First-principles data

Compound  Symmetry  Method  ħω_p,a [eV]  Drude plasma frequency along b [eV]  Plasma energy along the c axis [eV]
CaNiIn2  Cmcm  r2SCAN  4.7  3.7  5.5